Calculated properties

Task: estimate the v2-sregTM result for the (001) surface of RuPd2NiGe2 [P42/nmc] (19.1 Å film).
Answer: N(E) within ~0.2 eV of EF 0.865 states/eV per atom

Task: estimate the r2SCAN result for Ir2SrSi2 [I4/mmm].
Answer: N(E) within ~0.2 eV of EF 0.247 states/eV per atom

Q: What does LDA give for a Mo6Nb(0001) slab [R-3m] (t_film = 12.7 Å)?
A: The N(E) within ~0.2 eV of EF is 0.952 states/eV per atom.

Task: estimate the r2SCAN result for a Ni2Ir(001) slab [I4/mmm] (t_film = 15.4 Å).
Answer: N(E) within ~0.2 eV of EF 1.619 states/eV per atom

Q: What does r2SCAN+rVV10 give for the (11-20) surface of Fe2CoNi [R3m] (6.2 Å film) (remark: doubtful: the cells may differ in a second way, such as a distortion that only some of them made, so their differences needn't come from the stated change)?
A: The N(E) within ~0.2 eV of EF is 0.668 states/eV per atom and the spin polarisation of the electronic states near the Fermi level is -62.13 %.

Task: estimate the r2SCAN result for a (10-11) film of Fe3Ga2 (about 8 Å thick, with Ru for the outermost Fe).
Answer: N(E) within ~0.2 eV of EF 0.615 states/eV per atom, spin polarisation of the electronic states near the Fermi level -30.28 % and largest atomic spin magnetic moment 2.690 Bohr magnetons

Q: What does rMGGAC give for the (110) surface of PdAl2 [Fm-3m] (18.7 Å film)?
A: The N(E) within ~0.2 eV of EF is 0.357 states/eV per atom.

Q: What does vdW-DF-cx give for Al2NiLu [Cmcm]?
A: The N(E) within ~0.2 eV of EF is 0.417 states/eV per atom.

Task: estimate the PBEsol result for a (100) film of TaSiP (about 8 Å thick (on the ordered crystal's own axes), with Nb for the outermost Ta).
Answer: N(E) within ~0.2 eV of EF 0.438 states/eV per atom

Task: estimate the optPBE-vdW result for Nb4Ru5Co [C2/m].
Answer: N(E) within ~0.2 eV of EF 0.627 states/eV per atom

Task: estimate the WC result for InCu2Lu2 [P4/mbm].
Answer: N(E) within ~0.2 eV of EF 0.713 states/eV per atom

Task: estimate the r2SCAN result for the (110) surface of Mg2Y6C [C2/m] (11.4 Å film).
Answer: N(E) within ~0.2 eV of EF 1.490 states/eV per atom

Task: estimate the vdW-DF3-opt2 result for AsP [R-3m].
Answer: N(E) within ~0.2 eV of EF 0.129 states/eV per atom

Task: estimate the LDA result for a Fe2VNb(110) slab [P4/mmm] (t_film = 5.9 Å) (remark: doubtful).
Answer: N(E) within ~0.2 eV of EF 1.117 states/eV per atom, spin polarisation of the electronic states near the Fermi level -33.06 % and largest atomic spin magnetic moment 0.986 Bohr magnetons

Task: estimate the HISS result for a PdIrSi2(010) slab [P21/m] (t_film = 10.5 Å).
Answer: N(E) within ~0.2 eV of EF 0.222 states/eV per atom

Q: What does mBEEF give for Al3Ir2Mn [P4/mmm]?
A: The N(E) within ~0.2 eV of EF is 0.312 states/eV per atom, the spin polarisation of the electronic states near the Fermi level is -20.63 % and the largest atomic spin magnetic moment is 2.957 Bohr magnetons.